NaZnSiO₃(OH) (space group P2₁2₁2₁) was studied in r²SCAN, where its splitting of the top two valence bands equals 0.00 eV.
Within r²SCAN, HfMn₄Sn (space group F4̄3m) is found to have a mean atoms-in-molecules (AIM) charge on Hf of 1.29 e, a mean atoms-in-molecules (AIM) charge on Mn of -0.21 e and a mean atoms-in-molecules (AIM) charge on Sn of -0.45 e.
CsAcMnTe₃ (space group P2₁/m) was studied in r2SCAN+rVV10, where its formation energy from the elements equals -1.36 eV atom⁻¹.
SrCr₂P₂ (space group I4/mmm) was studied in r²SCAN, where its dNN(Cr–P) equals 2.39 Å and its dNN(Sr–P) equals 3.26 Å.
Within r2SCAN+rVV10, La₄IrTe₃ (space group Cmmm) is found to have an unscreened free-electron (Drude) plasma energy of 2.25 eV, a lowest principal unscreened plasma frequency of 1.90 eV, an energy of the lowest-lying plasmon of 13.64 eV, an αs (opaque sample) of 65 %, a visible transmittance T_vis at a film thickness of 10 nm of 53 % and a width of the hyperbolic region of 0.00 eV.
Within r2SCAN+U, FeV6Sb3O24 (space group R3) is found to have a bulk modulus B of 34 GPa.
Within r²SCAN, Y₂SiB₃ (space group Fmmm) is found to have a mean imaginary part of the interband dielectric function from 800 to 2500 nm of 8.0.
Y₂Co₃ZnGe₄ (space group P4̄m2) was studied in r²SCAN, where its computed bandgap equals 0.00 eV.
Within r²SCAN, Mg₂SnF₆ (space group P3̄1m) is found to have a modulus of rigidity (G) of 28.8 GPa, a tensile modulus of 76.6 GPa, a Poisson's ratio of 0.33, a density ρ of 3.83 g cm⁻³, a hydrostatic bulk modulus of 73.4 GPa and a universal anisotropy index A^U of 0.88.
Within r²SCAN, LuRe₂ (space group P6₃/mmc) is found to have an EFG tensor eigenvalue Vzz for Lu of 0.83 ×10²¹ V/m², a Lu quadrupolar asymmetry parameter ηQ of 0.00, an absolute value of the nuclear quadrupole coupling constant of lutetium of 69.7 MHz and a highest NQR transition frequency for Lu of 14.9 MHz.
Sr3LaCo2Ta2O12 (space group Pm) was studied in HSE, where its largest absolute integrated magnetization in any Co atomic sphere equals 3.05 Bohr magnetons and its largest absolute integrated magnetization in any O atomic sphere equals 0.22 Bohr magnetons.
Fr2PtP2 (space group Cmcm) was studied in r2SCAN + SOC, where its VB spin splitting equals 0.00 meV, its valence-band spin-splitting constant equals 0.00 eV Å, its magnitude of the conduction-band spin splitting equals 0.00 meV and its CB spin-splitting coefficient α equals 0.00 eV Å.